First-principles data

formula, system, functional, calculated band gap [eV]
CdI2, sheet, PBE+D3(BJ), 2.68